{"formula": "triclinic C15H10N4O2", "sg": "P-1", "xc": "r²SCAN+rVV10", "energy separation between the two highest valence bands [eV]": 0.08}
{"formula": "rhombohedral silver arsenate", "sg": "R3c", "xc": "DFT (r2SCAN)", "energy separation between the two highest valence bands [eV]": 0.10}
{"formula": "monoclinic GaH2P3O10", "sg": "P21/c", "xc": "DFT (r2SCAN)", "energy separation between the two highest valence bands [eV]": 0.00}
{"formula": "Tl2ThSe3", "sg": "C2/m", "xc": "r²SCAN+rVV10", "energy separation between the two highest valence bands [eV]": 0.26}
{"formula": "cubic SnCaF6", "sg": "Fm-3m", "xc": "DFT (r2SCAN)", "energy separation between the two highest valence bands [eV]": 0.00}
{"formula": "orthorhombic AtCl3", "sg": "Cmc21", "xc": "r²SCAN+rVV10", "energy separation between the two highest valence bands [eV]": 0.81}
{"formula": "PmTb2HoN4", "sg": "P2/m", "xc": "DFT (r2SCAN)", "energy separation between the two highest valence bands [eV]": 0.00}
{"formula": "TeO2", "sg": "Pnma", "xc": "r²SCAN+rVV10", "energy separation between the two highest valence bands [eV]": 0.00}
{"formula": "monoclinic C3H5N3S", "sg": "P21/c", "xc": "r²SCAN+rVV10", "energy separation between the two highest valence bands [eV]": 0.00}
{"formula": "triclinic Ga2Fr2SeS3", "sg": "P1", "xc": "r²SCAN+rVV10", "energy separation between the two highest valence bands [eV]": 0.06}
{"formula": "orthorhombic Ba3H5I", "sg": "Cmcm", "xc": "DFT (r2SCAN)", "energy separation between the two highest valence bands [eV]": 0.01}
{"formula": "rhombohedral Al4C3", "sg": "R-3m", "xc": "DFT (r2SCAN)", "energy separation between the two highest valence bands [eV]": 0.00}
{"formula": "tetragonal Zn2CdMg2S5", "sg": "I-4m2", "xc": "DFT (r2SCAN)", "energy separation between the two highest valence bands [eV]": 0.00}
{"formula": "orthorhombic SnScAgSeS2", "sg": "Cmcm", "xc": "DFT (r2SCAN)", "energy separation between the two highest valence bands [eV]": 0.06}
{"formula": "triclinic niobium pentoxide", "sg": "P-1", "xc": "DFT (r2SCAN)", "energy separation between the two highest valence bands [eV]": 0.01}
{"formula": "Pa2O2SeS2", "sg": "R-3m", "xc": "r²SCAN+rVV10", "energy separation between the two highest valence bands [eV]": 0.00}